Simulation summary

HSE06 on r2SCAN geometries predicts that an O atom (bonded to 1 In, 1 Ga and 1 Zn at 1.82 to 2.15 Å) in amorphous 2:1:1 indium-gallium-zinc oxide (melt-quench model no. 1, without defects) (remark: such values missed their lab check; a learned potential made the glass) has a quadrupole coupling C_Q of ¹⁷O of 3.94 MHz.
r2SCAN+rVV10 gives CF4 adsorbed on amorphous Si3N4 with 4.3 NH2 and 4.3 NH per nm² (coverage 0.86 per nm², intact) (remark: one small patch, and a learned potential made the glass; the surface is metastable, as it has a lower form) a net Bader charge on the adsorbate of -0.04 e and a vacuum level shift on adsorption of 0.27 eV.
transition-state theory on ωB97M-V//r2SCAN+rVV10 gives the reaction O-[C3H9Si]* + Ru(EtCp)2 → O-Ru(EtCp)* + [C3H9Si]EtCp (Ru(EtCp)2 = bis(ethylcyclopentadienyl)ruthenium) at a full inhibitor layer of (diethylamino)trimethylsilane (bound by SiMe3(NEt2) + H* → SiC3H9* + C4H11N; 0.7 per nm²) on methyl-terminated amorphous SiO₂ with residual OH (2.8 Si-CH₃ and 1.4 OH per nm²), a model of SiOCH (supercell area 1.45 nm², p_gas = 10 Pa) (remark: not checked against measurements; from a constrained structure, not a true saddle; one patch of a glass that a learned potential made; the final products' energy is unknown; the slab may have a lower form; with estimated vibrations) a log10 of the net rate per site in s⁻¹, ignoring competing reactions (150 °C) of -44.8, a log10 of the net rate per site in s⁻¹, ignoring competing reactions (250 °C) of -36.4 and a log10 of the net rate per site in s⁻¹, ignoring competing reactions (350 °C) of -30.8.
LAK on r2SCAN geometries predicts that an O atom (bonded to 1 In, 1 Ga and 1 Zn; 1.78 Å from the defect) at interstitial H (charge +1; as a hydroxyl; nearest metals Zn at 2.3 Å, Ga at 2.4 Å, Zn at 2.8 Å, In at 3.0 Å and Ga at 3.1 Å) in InGaZnO₄ (amorphous) (remark: such values missed their lab check; a learned potential made the glass; the structure isn't a minimum in HSE06; includes a lasting rearrangement of the glass) has a quadrupole coupling C_Q of ¹⁷O of 2.81 MHz.
r2SCAN+rVV10 gives the etch step (*Ge)2(*SiH)SiF + HF(g) → (*Ge)2SiF2 + *SiH2 (HF breaking the Si-Si dimer bond; Ge in place of two of the site's Si neighbours) on (2×1) Si(100) with H on every dimer atom, one each (surface unit cell of 1.18 nm²) a length of the new Si-F bond in the product of 1.59 Å and a length of the new Si-H bond in the product of 1.48 Å.
r2SCAN on HSE06 geometries predicts that a vacant As site in zinc-blende GaAs (space group No. 216) (charge 0, spin 1/2, about Cs symmetry, nucleus: As with 4 Ga at 2.44 to 2.51 Å, 5.99 Å from the atom with the most spin, mean of 2 alike) (remark: this charge is never the stable one) has a quadrupole coupling eQVzz/h of ⁷⁵As of -23.7 MHz and a net spin on the atom (in its Voronoi cell) of 0.026 electrons.
PBEsol predicts that the band of the in-plane vibration of H bonded to three Co (mixed with the up-and-down vibration of H bonded to three Co; the highest in wavenumber of 4 such; 6 modes per cell) on Co(0001), with a full layer of H in fcc hollows (0.8 nm² cell) (remark: not checked against measurements) has an infrared intensity (per cell, field normal to the surface) of 0.0 km/mol.
PBEsol gives a Ga-for-Ti substitution in TiSi₂ (space group No. 70) (a < b < c axis setting) (remark: not checked against measurements) a formation energy relative to that of Ga's most stable site (extreme Ti-rich limit, where a native defect costs no energy) of 4.22 eV, a formation energy relative to that of Ga's most stable site (extreme Si-rich limit, where a native defect costs no energy) of 0.00 eV and a formation energy relative to that of Ga's most stable site (chemical potentials midway between their two extremes) of 1.57 eV.
HSE06 predicts that a Hg-for-Zr substitution in monoclinic ZrO₂ (space group No. 14) (net spin moment: 0 μB for charge 0, 1 μB for charge -1, metastable defect configuration for charge 0) (remark: one charge is never the lowest (negative U)) has a transition level above valence band (0/-1) of 0.93 eV and a transition level below conduction band (0/-1) of 4.36 eV.
optB88-vdW//r2SCAN+rVV10 gives the reaction [C5H7O2]* + Ru(cymene)(chd) → [C5H7O2]Ru(cymene)* + chd (Ru(cymene)(chd) = (1,3-cyclohexadiene)(p-cymene)ruthenium) at a full inhibitor layer of acetylacetone (enol) (bound by Hacac → C5H7O2* + ½ H2; 2.5 per nm²) on bare Ru(0001) (1.57 nm² cell) (remark: not checked against measurements; from a constrained structure, not a true saddle; the products lie above the transition state) a transition-state energy (relative to the separated reactants) of 1.13 eV.
r2SCAN molecular dynamics predicts that one impact of a neutral 50 eV Ar atom on monoclinic-phase HfO₂(-111) without adsorbates (incident along the normal, aimed at a point 0.1 Å from the highest Hf atom, on a line that passes 1.69 Å from O at the top and 0.10 Å from Hf 0.9 Å below the top, slab at 0 K, depths below the host's highest atom, negative above it) (remark: the pseudopotentials make the closest collision's repulsion too high; one trajectory, not a mean) has a kinetic energy of the projectile (at 26.8 fs) of 11.96 eV, a kinetic energy of the projectile (at 33.8 fs) of 21.20 eV, a kinetic energy of the projectile (at 40.2 fs) of 21.69 eV and a kinetic energy of the projectile (at 46.5 fs) of 21.77 eV.
optB88-vdW//rev-vdW-DF2 gives the reaction MoO2I2* + B* → MoO2I* + BI* on Mo(321) (remark: this method puts whole depositions too far uphill) a reaction energy (each species adsorbed separately) of 1.29 eV.
optB88-vdW//r2SCAN+rVV10 predicts that the reaction C6H6N* + H2O → aniline + OH* at a full inhibitor layer of aniline (bound by aniline → C6H6N* + ½ H2; 5.4 per nm²) on bare Cu(111) (1.48 nm² cell) (remark: r2SCAN+rVV10 missed its lab check on layers' densities and losses; the reference surface relaxed to a lower form) has an activation barrier (from the adsorbed state) of 0.24 eV, a transition-state energy (relative to the separated reactants) of 0.20 eV, a reaction energy (from the separated reactants to the adsorbed products) of 0.00 eV, a reaction energy (from the separated reactants to the separated products) of 0.34 eV, a reaction energy (from the separated reactants to the separated products, with the surface annealed) of 0.17 eV and a desorption energy of the gaseous product of 0.33 eV.
r2SCAN-D4//ωB97X-D3(BJ) predicts that the gas-phase dissociative electron attachment e⁻ + WO(OMe) → W(OMe)⁻ + O (remark: not checked against measurements) has a thermochemical threshold energy at 0 K of 7.26 eV.
r2SCAN+rVV10 predicts that the band of the Al-N stretch of NH2 bonded to Al (mixed with the motion of the slab's own bonds; the lower in wavenumber of 2 such; 2 modes per cell) at the reacting site before the step N-H* + Hf(NMe2)4 → N-Hf(NMe2)3* + HNMe2 on AlN(10-10) passivated with one NH₂ group on every outermost Al and one H atom on every outermost N (0.9 nm² supercell) has a harmonic wavenumber (intensity-weighted mean) of 715 cm-1 and a harmonic wavenumber with D in place of H of 693 cm-1.